Relaxed structures from a DFT study of interstitial O near the interface of SiO2 on the polar faces of GaN

They can include metastable forms and reference structures, such as a clean host or a free molecule. Learned potentials proposed many of the starting structures, and made any amorphous part.

A periodic cell (Ga79H6N75O74Si33, charge -2), relaxed in r2SCAN:
267
Lattice="11.4786 0 0 -0.4415 11.4701 0 0.483 -0.349 25.1699" pbc="T T T"
N 2.298 8.853 0.434
N 8.456 7.226 0.467
N 9.398 4.166 0.623
N 3.186 5.726 0.649
N 5.403 8.028 0.635
N 4.597 11.117 0.601
N 6.244 4.891 0.684
N 0.1 6.483 0.702
N 1.01 3.468 0.843
N 10.705 9.567 0.828
N 7.726 10.415 0.779
N 1.891 0.464 0.857
N 10.317 1.199 0.89
N 7.189 1.95 0.893
N 4.122 2.73 0.975
Ga 8.028 5.426 1.213
Ga 4.083 9.343 1.248
Ga 4.969 6.205 1.314
Ga 1.867 7.058 1.264
Ga 10.23 7.736 1.281
Ga 7.194 8.598 1.276
Ga 1.025 10.088 1.341
Ga 6.758 0.138 1.397
Ga 3.728 0.89 1.373
Ga 8.975 2.445 1.432
Ga 2.764 4.001 1.433
Ga 11.113 4.738 1.357
Ga 0.562 1.709 1.513
Ga 9.448 10.899 1.491
Ga 5.888 3.231 1.552
N 8.141 5.417 3.122
N 4.857 6.223 3.188
N 1.858 7.056 3.242
N 7.213 8.671 3.154
N 4.103 9.305 3.234
N 6.739 0.16 3.349
N 3.682 0.893 3.345
N 11.165 4.717 3.313
N 10.217 7.771 3.259
N 1.018 10.068 3.294
N 0.582 1.674 3.428
N 8.958 2.418 3.383
N 2.75 3.958 3.364
N 9.433 10.861 3.411
N 5.873 3.233 3.457
Ga 9.381 4.233 3.932
Ga 3.184 5.768 3.919
Ga 0.087 6.532 3.912
Ga 2.363 8.811 3.937
Ga 7.634 10.343 3.945
Ga 1.914 0.375 3.972
Ga 10.287 1.168 4.033
Ga 7.178 1.934 4.02
Ga 4.101 2.697 4.01
Ga 1 3.472 4.002
Ga 6.333 5.109 4.012
Ga 8.396 7.237 3.959
Ga 5.498 7.964 3.958
Ga 10.725 9.524 3.954
Ga 4.546 11.061 3.971
O 6.75 6.788 4.729
N 1.885 0.39 5.931
N 0.995 3.466 5.941
N 9.367 4.243 5.901
N 3.246 5.763 5.881
N 0.166 6.52 5.892
N 2.321 8.844 5.911
N 10.755 9.576 5.915
N 7.63 10.297 5.916
N 4.525 11.113 5.946
N 10.277 1.159 5.985
N 7.175 1.875 5.964
N 4.057 2.681 5.967
N 8.66 7.306 6.037
N 5.314 8.146 6.038
N 6.274 4.855 6.055
Ga 8.927 2.459 6.533
Ga 2.76 4.008 6.549
Ga 11.136 4.742 6.521
Ga 5.036 6.276 6.535
Ga 1.94 7.035 6.503
Ga 7.18 8.48 6.525
Ga 9.395 10.804 6.543
Ga 6.756 0.091 6.566
Ga 3.636 0.902 6.561
Ga 0.583 1.677 6.566
Ga 5.842 3.138 6.614
Ga 8.025 5.536 6.552
Ga 10.352 7.808 6.597
Ga 4.052 9.362 6.637
Ga 1.004 10.094 6.576
N 1.942 7.041 8.447
N 6.765 0.12 8.543
N 3.635 0.901 8.529
N 0.602 1.664 8.537
N 8.92 2.447 8.476
N 2.721 4.01 8.506
N 11.14 4.714 8.483
N 9.429 10.806 8.51
N 5.836 3.18 8.572
N 8.038 5.499 8.574
N 4.993 6.261 8.553
N 10.305 7.804 8.564
N 7.202 8.546 8.552
N 4.101 9.334 8.631
N 1.013 10.095 8.57
Ga 10.261 1.167 9.017
Ga 0.181 6.509 9.019
Ga 4.037 2.722 9.086
Ga 9.368 4.218 9.126
Ga 4.545 11.143 9.149
Ga 1.905 0.393 9.228
Ga 7.173 1.923 9.151
Ga 0.977 3.461 9.172
Ga 6.27 4.971 9.217
Ga 3.231 5.771 9.181
Ga 8.52 7.275 9.179
Ga 5.463 8.019 9.184
Ga 2.317 8.789 9.167
Ga 10.749 9.554 9.224
Ga 7.669 10.316 9.171
N 10.234 1.175 10.908
N 0.238 6.507 10.892
N 3.976 2.753 10.977
N 7.134 1.941 11.11
N 9.361 4.193 11.08
N 3.229 5.759 11.119
N 2.361 8.788 11.123
N 7.739 10.359 11.136
N 4.535 11.152 11.142
N 0.906 3.425 11.21
N 8.516 7.261 11.195
N 5.488 8.042 11.244
N 1.928 0.398 11.306
N 6.22 4.946 11.266
N 10.793 9.489 11.272
Ga 4.128 9.329 11.454
Ga 11.107 4.828 11.609
Ga 10.353 7.598 11.643
Ga 6.8 0.148 11.719
Ga 0.442 1.577 11.682
Ga 8.926 2.409 11.682
Ga 5.724 3.115 11.715
Ga 9.534 10.9 11.692
Ga 3.743 1.039 11.754
Ga 2.715 3.998 11.806
Ga 8.021 5.439 11.766
Ga 1.9 6.988 11.811
Ga 7.272 8.606 11.892
Ga 1.092 10.029 11.933
Ga 4.923 6.26 11.953
O 10.661 5.991 13.083
O 10.945 0.295 13.213
O 4.882 2.036 13.227
H 2.697 3.941 13.334
H 1.696 6.92 13.322
O 6.661 -0.14 13.473
O 8.953 1.994 13.457
O 8.189 5.285 13.567
O 7.4 8.942 13.698
O 1.456 9.768 13.689
O 4.802 6.355 13.796
Si 9.611 5.559 14.245
Si 9.826 0.915 14.271
Si 7.075 10.358 14.419
Si 4.963 2.42 14.817
O 8.492 11.122 14.797
O 6.064 3.632 14.886
O 3.186 8.086 14.921
Si 2.392 9.495 14.949
O 10.117 4.245 15.022
O 3.543 10.654 14.969
Si 3.94 6.669 15.119
O 3.515 2.914 15.348
O 2.815 5.493 15.344
O 9.624 6.827 15.263
O 10.592 1.667 15.489
O 0.98 3.503 15.701
O 6.096 10.234 15.728
O 5.433 1.203 15.767
Si 2.495 4.023 15.936
Si 10.893 3.192 15.957
O 7.371 5.841 16.035
Si 4.737 11.081 15.986
Si 6.786 4.311 16.167
O 1.548 9.553 16.317
Si 8.525 6.945 16.426
O 4.794 6.781 16.54
O 8.191 8.524 16.65
O 7.912 3.294 16.715
O 10.504 9.878 16.849
O 5.635 4.438 17.311
O 10.359 3.327 17.502
O 2.637 4.1 17.524
Si 0.495 9.592 17.509
Si 9.021 9.658 17.476
O 4.222 10.799 17.494
O 8.109 10.982 17.677
Si 5.278 5.932 17.855
O 9.124 6.468 17.853
Si 8.822 3.2 18.061
O 0.512 8.168 18.303
O 0.915 10.799 18.523
O 6.61 6.436 18.681
O 8.558 1.82 18.842
Si 2.755 4.863 18.923
O 4.073 5.816 18.92
Si 4.865 -0.18 19.024
Si 8.001 0.312 18.994
O 9.37 9.2 18.996
O 6.411 0.268 19.139
O 8.362 4.37 19.095
Si 8.146 5.98 19.055
O 1.466 5.804 19.185
O 3.986 1.164 19.271
Si 0.994 7.299 19.591
O 2.906 3.659 19.968
O 4.012 10.05 20.006
Si 1.19 -0.134 20.053
O 2.272 8.049 20.228
O 1.64 1.405 20.267
Si 3.123 2.098 20.293
Si 9.432 10.108 20.349
O 8.136 11.066 20.334
O 8.607 6.643 20.439
O 10.681 11.125 20.446
O 11.238 7.119 20.638
Si 2.862 9.376 20.953
O 1.662 10.46 21.046
Si 9.782 7.365 21.296
O 9.516 8.956 21.457
O 3.949 2.174 21.668
O 5.322 0.017 22.332
O 3.233 8.927 22.464
Si 4.827 1.46 22.81
O 9.658 6.762 22.805
O 5.727 8.959 23.348
O 4.914 4.466 23.448
O 6.048 2.229 23.545
O 9.827 2.224 23.519
O 11.052 4.611 23.465
O 2.316 5.061 23.47
O 1.117 7.653 23.498
O 8.359 4.368 23.557
O 6.984 6.582 23.611
O 7.783 -0.233 23.72
O 1.141 1.187 23.718
O 4.277 6.904 23.75
Si 2.288 8.698 23.796
O 8.328 8.671 23.778
Ga 5.603 10.689 23.785
O 9.92 10.678 23.759
Ga 6.598 3.999 23.946
Ga 0.756 5.895 23.921
Si 8.528 7.088 23.925
O 1.653 10.204 23.865
O 3.702 1.04 23.959
Si 9.8 3.756 23.983
Si 3.762 5.375 24.036
Ga 10.873 0.905 24.099
Si 5.73 7.565 24.051
Si 8.452 10.21 24.196
Si 2.319 0.277 24.274
H 7.631 1.576 25.038
H 1.499 3.052 24.99
H 11.141 9.326 24.981
H 4.694 2.4 25.131

A periodic cell (Ga79H6N75O74Si33), relaxed in r2SCAN:
267
Lattice="11.4786 0 0 -0.4415 11.4701 0 0.483 -0.349 25.1699" pbc="T T T"
N 2.312 8.844 0.423
N 8.467 7.191 0.508
N 4.6 11.107 0.594
N 9.398 4.17 0.686
N 6.266 4.877 0.746
N 3.235 5.73 0.708
N 0.132 6.487 0.681
N 5.419 8.007 0.68
N 1.9 0.454 0.837
N 1.043 3.447 0.806
N 10.72 9.549 0.813
N 7.727 10.347 0.834
N 10.334 1.167 0.876
N 7.192 1.916 0.874
N 4.135 2.717 0.965
Ga 10.261 7.722 1.245
Ga 4.079 9.343 1.211
Ga 3.729 0.88 1.344
Ga 11.166 4.731 1.292
Ga 8.032 5.421 1.272
Ga 1.89 7.059 1.251
Ga 7.205 8.54 1.323
Ga 1.036 10.083 1.308
Ga 6.763 0.105 1.378
Ga 8.981 2.397 1.384
Ga 2.784 3.987 1.425
Ga 5.01 6.198 1.373
Ga 0.574 1.697 1.486
Ga 5.899 3.187 1.539
Ga 9.465 10.874 1.48
N 11.223 4.721 3.233
N 1.903 7.048 3.235
N 10.251 7.757 3.238
N 4.091 9.314 3.213
N 6.752 0.108 3.336
N 3.685 0.889 3.326
N 8.955 2.378 3.329
N 8.096 5.46 3.273
N 4.997 6.251 3.312
N 7.191 8.518 3.279
N 1.021 10.064 3.272
N 0.589 1.67 3.407
N 2.793 3.971 3.357
N 9.422 10.816 3.401
N 5.89 3.194 3.453
Ga 9.469 4.169 3.821
Ga 3.218 5.77 3.937
Ga 0.127 6.507 3.881
Ga 8.508 7.238 3.938
Ga 5.408 8.045 3.922
Ga 2.348 8.813 3.922
Ga 10.745 9.519 3.941
Ga 1.918 0.37 3.958
Ga 10.298 1.137 4.011
Ga 7.204 1.889 4.006
Ga 4.103 2.676 4.004
Ga 1.029 3.464 3.98
Ga 6.334 4.999 4.021
Ga 7.637 10.304 3.961
Ga 4.545 11.075 3.954
N 9.803 3.885 5.705
N 1.903 0.367 5.914
N 7.169 1.869 5.941
N 1.06 3.43 5.915
N 3.147 5.776 5.884
N 0.101 6.519 5.865
N 8.466 7.321 5.911
N 5.391 8.072 5.903
N 2.334 8.83 5.888
N 10.749 9.51 5.898
N 7.625 10.329 5.921
N 4.53 11.087 5.921
N 10.327 1.043 5.955
N 4.104 2.687 5.956
O 8.396 4.265 5.957
N 6.112 5.076 5.957
Ga 8.968 2.301 6.527
Ga 1.86 7.057 6.503
Ga 6.733 0.116 6.568
Ga 3.651 0.897 6.553
Ga 0.598 1.653 6.552
Ga 5.89 3.233 6.553
Ga 2.782 3.984 6.554
Ga 11.266 4.729 6.551
Ga 4.847 6.326 6.594
Ga 10.247 7.767 6.55
Ga 7.143 8.597 6.579
Ga 4.082 9.328 6.577
Ga 1.002 10.077 6.571
Ga 9.419 10.755 6.551
Ga 7.742 5.758 6.734
N 8.92 2.453 8.442
N 1.9 7.056 8.437
N 6.749 0.143 8.532
N 3.633 0.908 8.51
N 0.597 1.67 8.516
N 5.841 3.242 8.509
N 2.708 4.017 8.501
N 11.128 4.728 8.477
N 10.236 7.8 8.506
N 9.419 10.802 8.505
N 7.976 5.563 8.631
N 4.943 6.295 8.562
N 7.17 8.571 8.551
N 4.105 9.326 8.555
N 0.999 10.096 8.555
Ga 10.264 1.17 9.015
Ga 0.137 6.533 9.017
Ga 7.156 1.956 9.127
Ga 4.043 2.733 9.065
Ga 9.34 4.234 9.092
Ga 4.531 11.139 9.136
Ga 1.897 0.401 9.226
Ga 0.964 3.457 9.187
Ga 3.176 5.78 9.199
Ga 5.432 8.042 9.228
Ga 2.316 8.802 9.152
Ga 10.736 9.546 9.22
Ga 7.656 10.353 9.183
Ga 6.208 4.995 9.281
Ga 8.492 7.325 9.255
N 10.218 1.188 10.892
N 0.207 6.531 10.879
N 3.973 2.768 10.952
N 9.333 4.217 11.042
N 7.113 1.966 11.08
N 3.2 5.772 11.123
N 2.356 8.805 11.102
N 7.724 10.375 11.132
N 4.521 11.159 11.122
N 0.881 3.434 11.209
N 8.494 7.288 11.219
N 1.915 0.413 11.286
N 6.189 4.964 11.28
N 5.466 8.061 11.251
N 10.778 9.493 11.264
Ga 4.108 9.352 11.501
Ga 11.082 4.845 11.594
Ga 6.786 0.172 11.71
Ga 3.731 1.056 11.743
Ga 0.418 1.578 11.71
Ga 8.91 2.428 11.659
Ga 5.705 3.123 11.739
Ga 10.338 7.602 11.699
Ga 9.524 10.915 11.687
Ga 2.698 4.001 11.803
Ga 8 5.453 11.774
Ga 1.872 7.009 11.806
Ga 7.25 8.632 11.916
Ga 1.083 10.045 11.927
Ga 4.889 6.276 11.981
O 10.619 6.032 13.06
O 10.962 0.347 13.187
O 4.873 2.054 13.213
H 2.701 3.928 13.327
H 1.652 6.957 13.314
O 8.946 2.017 13.428
O 6.644 -0.137 13.456
O 8.174 5.288 13.562
O 7.392 8.956 13.706
O 1.467 9.788 13.672
O 4.794 6.377 13.805
Si 9.591 5.578 14.248
Si 9.825 0.951 14.254
Si 7.072 10.382 14.416
O 8.502 11.142 14.746
Si 4.954 2.439 14.816
O 6.056 3.649 14.873
O 3.164 8.094 14.911
O 10.129 4.261 14.987
Si 2.389 9.514 14.95
O 3.554 10.658 14.956
Si 3.925 6.684 15.134
O 3.504 2.928 15.334
O 2.807 5.502 15.337
O 9.61 6.842 15.262
O 10.582 1.693 15.473
O 0.976 3.517 15.695
O 6.108 10.266 15.727
O 5.428 1.218 15.752
Si 10.89 3.216 15.95
Si 2.489 4.035 15.941
O 7.366 5.852 16.03
Si 4.737 11.098 15.983
Si 6.775 4.324 16.164
O 1.545 9.588 16.313
Si 8.516 6.956 16.436
O 4.781 6.798 16.548
O 7.902 3.304 16.705
O 8.187 8.534 16.661
O 10.505 9.877 16.852
O 5.621 4.451 17.301
O 10.348 3.355 17.487
O 2.633 4.109 17.526
Si 0.496 9.599 17.514
Si 9.027 9.659 17.491
O 4.222 10.814 17.487
O 8.119 10.985 17.68
Si 5.269 5.942 17.86
O 9.118 6.474 17.86
Si 8.814 3.21 18.053
O 0.527 8.168 18.295
O 0.905 10.797 18.545
O 6.603 6.442 18.684
O 8.566 1.827 18.832
Si 2.75 4.867 18.93
O 4.065 5.822 18.927
Si 4.875 -0.173 19.019
Si 8.011 0.321 18.993
O 9.386 9.205 19.012
O 6.42 0.274 19.138
O 8.35 4.372 19.093
Si 8.137 5.981 19.058
O 1.458 5.802 19.203
O 3.99 1.163 19.279
Si 0.994 7.304 19.589
O 2.906 3.66 19.974
O 4.031 10.048 19.998
Si 1.198 -0.137 20.076
O 2.272 8.05 20.234
O 1.648 1.403 20.295
Si 3.129 2.1 20.296
O 8.15 11.083 20.338
Si 9.434 10.108 20.366
O 8.602 6.631 20.452
O 10.698 11.104 20.504
O 11.235 7.142 20.644
Si 2.881 9.376 20.937
O 1.692 10.467 21.062
Si 9.774 7.367 21.296
O 9.477 8.951 21.479
O 3.973 2.186 21.669
O 5.361 0.026 22.323
O 3.271 8.927 22.456
Si 4.85 1.465 22.8
O 9.675 6.742 22.815
O 5.749 8.942 23.394
O 4.938 4.456 23.503
O 11.08 4.578 23.526
O 2.345 5.03 23.544
O 1.145 7.64 23.471
O 6.069 2.224 23.564
O 9.802 2.212 23.602
O 8.381 4.4 23.619
O 6.985 6.542 23.649
O 1.141 1.168 23.7
O 7.799 -0.266 23.787
O 4.289 6.898 23.789
O 8.33 8.614 23.83
Si 2.312 8.69 23.764
O 9.921 10.629 23.804
Ga 5.611 10.682 23.768
O 3.718 1.025 23.946
Ga 0.779 5.895 23.893
Si 8.54 7.028 23.937
O 1.66 10.186 23.862
Si 9.809 3.752 24.03
Ga 6.622 3.992 23.965
Ga 10.877 0.867 24.074
Si 3.792 5.369 24.081
Si 5.749 7.544 24.079
Si 2.33 0.265 24.245
Si 8.456 10.151 24.232
H 7.613 1.537 25.019
H 1.555 3.025 24.954
H 11.149 9.317 24.966
H 4.711 2.391 25.12

A periodic cell (Ga79H6N75O74Si33), relaxed in r2SCAN:
267
Lattice="11.4786 0 0 -0.4415 11.4701 0 0.483 -0.349 25.1699" pbc="T T T"
N 2.299 8.854 0.416
N 8.457 7.225 0.477
N 0.121 6.519 0.634
N 4.586 11.114 0.598
N 9.374 4.182 0.66
N 6.222 4.879 0.699
N 3.213 5.733 0.692
N 5.409 8.012 0.678
N 1.885 0.464 0.836
N 1.044 3.44 0.756
N 10.706 9.564 0.819
N 7.718 10.359 0.832
N 10.325 1.176 0.866
N 7.168 1.918 0.856
N 4.11 2.72 0.959
Ga 11.184 4.747 1.189
Ga 7.981 5.456 1.171
Ga 1.874 7.068 1.243
Ga 10.252 7.733 1.243
Ga 4.066 9.347 1.21
Ga 8.958 2.391 1.337
Ga 7.194 8.552 1.325
Ga 1.025 10.092 1.31
Ga 6.747 0.109 1.383
Ga 3.713 0.883 1.351
Ga 2.763 3.995 1.423
Ga 4.984 6.204 1.359
Ga 0.562 1.711 1.485
Ga 5.876 3.192 1.511
Ga 9.454 10.887 1.488
N 11.236 4.742 3.113
N 8.015 5.516 3.155
N 1.893 7.053 3.231
N 10.245 7.761 3.238
N 4.087 9.318 3.212
N 6.745 0.118 3.341
N 3.669 0.891 3.33
N 8.93 2.406 3.308
N 4.979 6.256 3.301
N 7.191 8.53 3.279
N 1.013 10.074 3.275
N 0.57 1.688 3.407
N 5.865 3.193 3.427
N 2.764 3.977 3.357
N 9.414 10.847 3.413
Ga 9.403 4.241 3.497
Ga 3.206 5.774 3.939
Ga 0.115 6.496 3.89
Ga 8.505 7.233 3.937
Ga 5.409 8.048 3.919
Ga 2.341 8.817 3.924
Ga 10.735 9.532 3.945
Ga 1.898 0.383 3.965
Ga 10.277 1.181 4.016
Ga 7.184 1.902 4.002
Ga 4.078 2.682 3.999
Ga 0.979 3.495 3.976
Ga 6.312 4.998 3.97
Ga 7.632 10.312 3.971
Ga 4.535 11.079 3.958
O 9.923 4.561 5.202
N 1.879 0.384 5.921
N 7.149 1.889 5.94
N 1.012 3.462 5.924
N 6.271 5.007 5.923
N 3.216 5.765 5.891
N 0.162 6.547 5.887
N 8.492 7.252 5.91
N 5.421 8.05 5.896
N 2.352 8.841 5.889
N 10.737 9.547 5.902
N 7.63 10.319 5.93
N 4.531 11.085 5.923
N 10.272 1.166 5.967
N 4.08 2.688 5.951
N 9.238 4.206 6.442
Ga 1.918 7.06 6.514
Ga 10.268 7.771 6.544
Ga 6.734 0.111 6.576
Ga 3.64 0.891 6.559
Ga 0.584 1.682 6.574
Ga 8.889 2.354 6.627
Ga 5.858 3.213 6.565
Ga 2.763 3.989 6.56
Ga 11.256 4.767 6.614
Ga 4.958 6.275 6.575
Ga 7.185 8.545 6.577
Ga 4.108 9.311 6.576
Ga 1.007 10.079 6.577
Ga 9.412 10.81 6.552
Ga 7.943 5.562 6.714
N 1.934 7.05 8.446
N 6.755 0.131 8.536
N 3.639 0.896 8.514
N 0.602 1.669 8.536
N 8.901 2.411 8.547
N 5.846 3.225 8.518
N 2.726 4.005 8.506
N 4.981 6.269 8.545
N 10.257 7.787 8.506
N 7.196 8.556 8.548
N 9.433 10.805 8.506
N 11.186 4.723 8.554
N 4.126 9.31 8.553
N 1.012 10.087 8.559
N 7.991 5.528 8.662
Ga 0.171 6.536 9.042
Ga 10.273 1.158 9.058
Ga 4.052 2.721 9.077
Ga 9.376 4.218 9.124
Ga 4.539 11.124 9.138
Ga 1.902 0.392 9.236
Ga 7.144 1.934 9.178
Ga 0.997 3.449 9.23
Ga 3.21 5.77 9.192
Ga 8.508 7.296 9.248
Ga 5.458 8.022 9.218
Ga 2.337 8.796 9.156
Ga 10.743 9.535 9.219
Ga 7.67 10.34 9.184
Ga 6.236 4.978 9.294
N 10.243 1.175 10.931
N 0.23 6.533 10.904
N 3.987 2.753 10.963
N 7.118 1.951 11.121
N 9.36 4.202 11.081
N 3.226 5.763 11.116
N 2.376 8.797 11.105
N 7.74 10.364 11.136
N 4.535 11.146 11.123
N 8.514 7.274 11.22
N 5.486 8.046 11.244
N 1.929 0.401 11.298
N 0.91 3.421 11.251
N 6.205 4.948 11.297
N 10.791 9.485 11.264
Ga 4.13 9.337 11.498
Ga 11.107 4.84 11.618
Ga 6.798 0.153 11.726
Ga 0.44 1.566 11.742
Ga 8.924 2.415 11.685
Ga 10.353 7.596 11.71
Ga 9.54 10.9 11.708
Ga 3.746 1.041 11.752
Ga 5.713 3.113 11.764
Ga 2.727 3.998 11.818
Ga 8.019 5.441 11.784
Ga 1.901 7 11.813
Ga 7.269 8.617 11.914
Ga 1.096 10.03 11.927
Ga 4.909 6.266 11.985
O 10.637 6.032 13.081
O 10.966 0.315 13.222
O 4.874 2.035 13.227
H 2.771 3.954 13.342
H 1.704 6.933 13.323
O 6.641 -0.17 13.466
O 8.944 1.987 13.451
O 8.182 5.292 13.577
O 7.406 8.935 13.708
O 1.465 9.763 13.673
O 4.796 6.386 13.809
Si 9.825 0.924 14.279
Si 9.603 5.572 14.26
Si 7.073 10.354 14.427
Si 4.957 2.423 14.828
O 8.496 11.119 14.773
O 6.054 3.638 14.881
O 3.157 8.084 14.941
O 10.134 4.247 14.991
Si 2.386 9.504 14.954
O 3.551 10.65 14.953
Si 3.928 6.677 15.141
O 2.818 5.486 15.344
O 9.62 6.831 15.281
O 3.507 2.907 15.351
O 10.58 1.677 15.495
O 0.979 3.502 15.699
O 6.099 10.235 15.732
O 5.439 1.201 15.758
Si 2.492 4.02 15.947
Si 10.892 3.204 15.957
O 7.365 5.846 16.039
Si 4.736 11.081 15.981
Si 6.776 4.317 16.17
O 1.535 9.599 16.312
Si 8.515 6.95 16.443
O 4.785 6.79 16.554
O 7.904 3.3 16.712
O 8.181 8.528 16.661
O 10.492 9.883 16.848
O 5.622 4.443 17.309
O 10.351 3.352 17.495
O 2.63 4.098 17.533
Si 0.484 9.608 17.509
Si 9.015 9.661 17.486
O 4.215 10.806 17.486
O 8.1 10.982 17.681
Si 5.269 5.934 17.866
O 9.115 6.474 17.87
Si 8.817 3.207 18.059
O 0.518 8.178 18.294
O 0.89 10.807 18.539
O 6.6 6.434 18.695
O 8.566 1.824 18.838
Si 2.744 4.868 18.929
O 4.063 5.817 18.93
Si 4.862 -0.164 19.012
Si 7.997 0.322 18.992
O 9.377 9.209 19.007
O 6.405 0.289 19.136
O 8.352 4.368 19.101
Si 8.134 5.976 19.064
O 1.455 5.81 19.19
O 3.972 1.172 19.263
Si 0.991 7.309 19.582
O 2.888 3.668 19.981
O 4.016 10.063 19.997
Si 1.181 -0.13 20.069
O 2.269 8.053 20.232
O 1.633 1.408 20.29
Si 3.113 2.104 20.286
O 8.13 11.077 20.338
Si 9.423 10.115 20.359
O 8.598 6.632 20.457
O 10.679 11.121 20.494
O 11.235 7.139 20.64
Si 2.868 9.386 20.932
O 1.669 10.466 21.056
Si 9.775 7.375 21.286
O 9.484 8.958 21.471
O 3.958 2.181 21.658
O 5.35 0.024 22.318
O 3.264 8.945 22.452
Si 4.835 1.463 22.788
O 9.673 6.762 22.812
O 1.129 7.669 23.437
O 5.732 8.956 23.4
O 6.051 2.227 23.549
O 4.906 4.461 23.465
O 11.063 4.59 23.514
O 2.322 5.056 23.517
O 9.797 2.214 23.583
O 8.355 4.39 23.591
O 6.981 6.563 23.637
O 1.139 1.18 23.687
O 7.783 -0.24 23.793
Ga 0.758 5.928 23.85
O 4.281 6.905 23.784
Si 2.299 8.706 23.754
O 8.307 8.651 23.797
O 9.91 10.643 23.797
Ga 5.597 10.694 23.772
O 3.71 1.027 23.942
Ga 6.589 3.995 23.929
Si 8.53 7.073 23.916
O 1.644 10.198 23.859
Si 9.788 3.757 23.998
Ga 10.878 0.876 24.059
Si 3.771 5.378 24.061
Si 5.739 7.554 24.076
Si 2.321 0.273 24.244
Si 8.443 10.177 24.229
H 1.586 2.983 24.909
H 7.582 1.525 25.002
H 11.134 9.334 24.971
H 4.668 2.389 25.114
